trigonal Sn$_3$Zn$_6$Sr$_2$ in P31m, Va$_{Sn}^{×}$ defect, vs. pure elements, 33 atoms/cell
functional: DFT-r2SCAN
remark: doubtful: it includes the strain energy of another functional's geometry
formation enthalpy: 1.05 eV

WIr3Co2 in C2/m
functional: DFT-r2SCAN
a-axis lattice constant: 8.800 Å
length of lattice vector b: 2.700 Å
c-axis lattice parameter: 7.501 Å
crystal density: 18.00 g/cm³
⟨d$_{NN}$⟩: 2.615 Å
cell angle beta (conventional cell): 114.6 °

WPt5 in Cmmm, (010) surface, 17.6 Å film
functional: HSE12s
remark: doubtful: it includes the strain energy of another functional's geometry
surface energy γ: 1.74 J m-2

Cu2ZnSiS4 in Pc, Pb substituting for Cu (site 2 of 2), 1 in 8
functional: PET-MAD-S 1.6+D3(BJ) (machine-learned potential)
energy of substitution: 1.63 eV

orthorhombic ordered Al$_{0.5}$Ga$_{0.5}$BiO$_4$ in Immm
functional: DFT-PBEsol
formation energy from the elements: -1.54 eV/atom

monoclinic Hf$_5$YN$_6$ in C2/m
functional: r²SCAN+SOC
remark: doubtful: it includes the strain energy of another functional's geometry
formation energy from the elements: -1.90 eV/atom

orthorhombic WTiB$_2$ in Pmc2$_1$
functional: rev-vdW-DF2
remark: doubtful: it includes the strain energy of another functional's geometry
formation energy from the elements: -0.79 eV/atom

4Hb-tantalum disulfide in P6$_3$/mmc, Te$_{Ta}$ defect (site 1 of 2), Te doping level: 25%
functional: r²SCAN+D3(BJ)
DOS within ~0.4 eV of E$_F$: 0.473 states/eV per atom